gaseous GaMe2(CH2tBu), name: dimethyl(neopentyl)gallium by ωB97M-V//ωB97X-D3(BJ) => IE_v 9.01 eV
gaseous SnMe(SiH3), name: methyl(silyl)tin by ωB97M-V//ωB97X-D3(BJ) (remark: not checked against measurements) => IE_v 7.98 eV, adiabatic ionisation potential (AIP) for forming the rearranged cation 7.03 eV, VEA 1.22 eV, EA_adiab 1.35 eV, VDE of the anion 1.41 eV
gaseous GaH2(OSiMe3), name: dihydrido(trimethylsiloxo)gallium by B2GP-PLYP-D3(BJ)//ωB97X-D3(BJ) (remark: not checked against measurements) => IE_v 9.94 eV, ionization energy (adiabatic) 8.90 eV, EA_adiab 0.36 eV, VDE of the anion 1.40 eV
gaseous Al(allyl)Me2, name: (allyl)dimethylaluminium by PBE0-D3(BJ)//ωB97X-D3(BJ) (remark: not checked against measurements) => IE_v 8.47 eV, ionization energy (adiabatic) 7.67 eV
gaseous SiH(NCO), name: hydrido(isocyanato)silicon by B2GP-PLYP-D3(BJ)//ωB97X-D3(BJ) (remark: not checked against measurements) => IE_v 9.05 eV, ionization energy (adiabatic) 8.69 eV, VEA 0.99 eV, EA_adiab 1.18 eV, VDE of the anion 1.32 eV
gaseous VO(OiPr), name: isopropoxooxovanadium by CCSD(T)//ωB97X-D3(BJ) (remark: not checked against measurements) => IE_v 8.00 eV, ionization energy (adiabatic) 7.27 eV, VEA 1.18 eV, EA_adiab 1.37 eV, VDE of the anion 1.43 eV
gaseous CF3CO, name: trifluoroacetyl radical by r2SCAN-D4//ωB97X-D3(BJ) (remark: not checked against measurements) => IE_v 10.02 eV, VEA 0.73 eV, VDE of the anion 1.78 eV
gaseous LaCl2(NHMe), name: dichloro(methylamido)lanthanum by r2SCAN-D4//ωB97X-D3(BJ) (remark: not checked against measurements) => IE_v 8.65 eV, ionization energy (adiabatic) 7.79 eV, VEA 0.91 eV, EA_adiab 0.96 eV, VDE of the anion 1.07 eV
gaseous [InF3]2, name: indium trifluoride dimer by ωB97M-V//ωB97X-D3(BJ) (remark: not checked against measurements; probably too low, as the hole spreads too widely) => IE_v 14.18 eV
gaseous Sc(SiH3)3, name: tris(silyl)scandium by PBE0-D3(BJ)//ωB97X-D3(BJ) (remark: not checked against measurements) => IE_v 8.36 eV, adiabatic ionisation potential (AIP) for forming the rearranged cation 6.13 eV, VEA 1.81 eV, EA_adiab 2.16 eV, VDE of the anion 2.34 eV
gaseous WS3, name: tungsten trisulfide by B2GP-PLYP-D3(BJ)//ωB97X-D3(BJ) (remark: not checked against measurements; spin-contaminated) => IE_v 9.05 eV, ionization energy (adiabatic) 8.84 eV
gaseous GeH3, name: germyl radical by r2SCAN-D4//ωB97X-D3(BJ) (remark: not checked against measurements) => IE_v 8.92 eV, ionization energy (adiabatic) 8.15 eV, VEA 0.96 eV, EA_adiab 1.58 eV, VDE of the anion 2.08 eV
gaseous Te(OEt)2, name: diethoxotellurium by ωB97M-V//ωB97X-D3(BJ) (remark: not checked against measurements) => IE_v 8.15 eV, ionization energy (adiabatic) 7.77 eV, EA_adiab 1.17 eV, VDE of the anion 2.88 eV
gaseous MgMeCl, name: chloro(methyl)magnesium by B2GP-PLYP-D3(BJ)//ωB97X-D3(BJ) (remark: not checked against measurements) => IE_v 9.91 eV, ionization energy (adiabatic) 9.19 eV, EA_adiab 0.47 eV, VDE of the anion 1.06 eV
gaseous AlMe3(CO), name: carbonyltrimethylaluminium by CCSD(T)//ωB97X-D3(BJ) (remark: not checked against measurements) => IE_v 9.61 eV, ionization energy (adiabatic) 8.64 eV, EA_adiab 0.51 eV, VDE of the anion 1.43 eV
gaseous AlMe(hfac), name: (hexafluoroacetylacetonato)(methyl)aluminium by B2GP-PLYP-D3(BJ)//ωB97X-D3(BJ) (remark: not checked against measurements) => IE_v 7.31 eV, ionization energy (adiabatic) 6.89 eV, VEA 0.96 eV
gaseous IrF(CO)2, name: dicarbonylfluoroiridium by CCSD(T)//ωB97X-D3(BJ) (remark: not checked against measurements) => IE_v 9.92 eV, ionization energy (adiabatic) 9.73 eV, VEA 1.29 eV, EA_adiab 1.85 eV, VDE of the anion 2.39 eV
gaseous HfCl3(NCO), name: trichloro(isocyanato)hafnium by ωB97M-V//ωB97X-D3(BJ) (remark: not checked against measurements) => IE_v 11.50 eV, ionization energy (adiabatic) 11.07 eV, VEA 0.59 eV, EA_adiab 1.19 eV, VDE of the anion 2.42 eV
gaseous AlH3(CO), name: carbonyltrihydridoaluminium by ωB97M-V//ωB97X-D3(BJ) (remark: not checked against measurements) => IE_v 10.83 eV, IE_ad (cation made up of loosely associated fragments) 8.98 eV, EA_adiab 0.66 eV, VDE of the anion 1.66 eV
gaseous Ga(CH2tBu)Cl2, name: dichloro(neopentyl)gallium by B2GP-PLYP-D3(BJ)//ωB97X-D3(BJ) => IE_v 10.26 eV
gaseous c-C4H7F, name: fluorocyclobutane by ωB97M-V//ωB97X-D3(BJ) => IE_v 11.12 eV, ionization energy (adiabatic) 9.86 eV
gaseous BCl3(AsH3), name: (arsine)trichloroboron by CCSD(T)//ωB97X-D3(BJ) (remark: not checked against measurements) => IE_v 10.43 eV, EA_ad (anion is a loosely bound fragment complex) 1.87 eV, vertical electron detachment energy of the weakly bound anionic fragment complex 5.08 eV
gaseous AgMe, name: methylsilver by CCSD(T)//ωB97X-D3(BJ) (remark: not checked against measurements) => IE_v 8.61 eV, ionization energy (adiabatic) 8.33 eV, VEA 0.44 eV, EA_adiab 0.51 eV, VDE of the anion 0.52 eV
gaseous Al(nPr)Cl, name: chloro(propyl)aluminium by r2SCAN-D4//ωB97X-D3(BJ) (remark: not checked against measurements) => IE_v 7.59 eV, VEA 0.90 eV, EA_adiab 1.32 eV, VDE of the anion 1.65 eV